orthorhombic Cr1 V5 (Cmmm, no. 65) / SCAN / DOS within ~0.4 eV of EF: 1.274 states/eV per atom
orthorhombic Ca1 Rh1 Sn2(001) slab (Cmcm, no. 63), 14.9 Å film / HSE (remark: doubtful: it includes the strain energy of another functional's geometry) / surface energy: 0.98 J/m^2
tetragonal Ga4 Ir3 Pt1 Sr2 (P-4m2, no. 115), neutral platinum antisite on the gallium site (Pt_Ga) (site 1 of 3), 30-atom cell / GGA-PBEsol / DOS within ~0.4 eV of EF: 0.411 states/eV per atom
monoclinic Sc1 Te8 Y3 (C2, no. 5) / PET-MAD-S 1.6 (machine-learned potential) / incompressibility: 39 GPa
orthorhombic Pt2 Si1 Y1 (Pnma, no. 62), aluminum incorporated on the silicon sublattice (Al_Si), 1 in 8 / r²SCAN+SOC (remark: doubtful: it includes the strain energy of another functional's geometry) / ΔE_sub: -0.10 eV
orthorhombic Al12 Nb1 Ti1 W2 (Pmmm, no. 47), neutral tungsten vacancy (V_W), 32-atom cell, from the pure elements / PET-OMat-S (machine-learned potential) / energy of formation: 0.64 eV
monoclinic Ca2 Hf1 O6 Pb1 (P2_1/c, no. 14) / GGA-PBEsol / incompressibility: 145 GPa
tetragonal Ba1 O1 Sb2 Sr3 (I4mm, no. 107), fluorine incorporated on the oxygen sublattice (F_O), 1 in 5 / r²SCAN / length of lattice vector a: 5.029 Å / lattice constant c: 17.80 Å / average distance from the dopant site to its 5 nearest neighbors: 2.682 Å / volumetric strain based on volume per atom: 0.178 %
rhombohedral As1 Sc2 Te1 (R-3m, no. 166), chlorine incorporated on the tellurium sublattice (Cl_Te), 1 in 7 / GGA-PBEsol / ΔE_sub: -0.19 eV
tetragonal Sn1 Ti3(100) slab (I4/mmm, no. 139), 8.0 Å film / DFT-LDA / DOS within ~0.2 eV of EF: 1.255 states/eV per atom
monoclinic Hf1 Se8 Ta2 Ti1 (Cm, no. 8), 2D sheet, 2 layers / mBEEF / DOS within ~0.2 eV of EF: 0.432 states/eV per atom
tetragonal Cu4 Ga3 La2 Sn1 (P-4m2, no. 115), neutral copper antisite on the gallium site (Cu_Ga) (4-fold site), 30-atom cell, from the pure elements / r²SCAN+SOC (remark: doubtful: it includes the strain energy of another functional's geometry) / energy of formation: 0.75 eV
monoclinic Al2 Ga1 In1 Mg2 O8 (Cm, no. 8) / RS-DDH / onset of the high-absorption region (α ≥ 10/μm): 6.512 eV / 589 nm reflectivity: 6.763 % / n at 589 nm: 1.703 / k at 589 nm: 0.000 / n at 193 nm: 1.950 / k at 193 nm: 0.140
hexagonal H6 Hf1 K2(10-10) slab (P-62m, no. 189), 16.3 Å film / revTPSS / E_vac − E_CBM: 0.59 eV
CaNi2P4 (Fddd), (010) surface, 6.9 Å film / r²SCAN / vacuum work function: 3.93 eV
cubic Al1 Cr1 Fe1 W1 (F-43m, no. 216), neutral chromium antisite on the aluminum site (Cr_Al), 32-atom cell, from the pure elements / OFR2 (remark: doubtful: it includes the strain energy of another functional's geometry) / energy of formation: 0.36 eV